First-principles data

PBEsol predicts that Cl4 Cu1 Ga1 [I-4, tetragonal] (-2% isotropic strain within the (001) plane) has a lowest zone-center optical phonon frequency (negative if imaginary) of 56.03 cm-1, a ⟨ε∞⟩ of 3.461, a direction-averaged n(0) of 1.860 and a ne − no of 0.092.
PET-OMat-S (machine-learned potential) predicts that Sb1 Sc2 Te1 [R3m, rhombohedral] has a lowest zone-center optical phonon frequency (negative if imaginary) of 101.1 cm-1.
PBEsol gives K4 Sb2 Zn1 [R-3m, rhombohedral] (+2% isotropic strain within the (10-10) plane) a lowest zone-center optical phonon frequency (negative if imaginary) of 26.80 cm-1.
PBEsol predicts that aluminum vanadate [P2/c, monoclinic] has a lowest zone-center optical phonon frequency (negative if imaginary) of 129.0 cm-1, a ⟨ε∞⟩ of 6.958 and a direction-averaged n(0) of 2.638.
HSE06 gives Bi1 Sb1 Te3 [P21/m, monoclinic] a lowest zone-center optical phonon frequency (negative if imaginary) of 26.85 cm-1.
PET-MAD-S 1.6 (machine-learned potential) gives Li1 Rh1 Si1 Zr1 [F-43m, cubic] a lowest zone-center optical phonon frequency (negative if imaginary) of 179.5 cm-1, an orientation-averaged phonon thermal conductivity at 300 K of 3.669 W/m-K and a mean κ_lat of the monoisotopic crystal at T = 300 K of 3.700 W/m-K.
r2SCAN predicts that ordered Al0.5Ga0.5NbSb [P-4m2, tetragonal] has a lowest zone-center optical phonon frequency (negative if imaginary) of 97.60 cm-1.
r2SCAN gives B1 In2 P3 [I-4m2, tetragonal] (uniaxial strain ε = -1.5% along [001]) a lowest zone-center optical phonon frequency (negative if imaginary) of 57.23 cm-1, an orientation-averaged phonon thermal conductivity at 300 K of 11.92 W/m-K, a lattice thermal conductivity κ⊥ (normal to c) at 300 K of 12.64 W/m-K and a mean κ_lat of the monoisotopic crystal at T = 300 K of 11.97 W/m-K.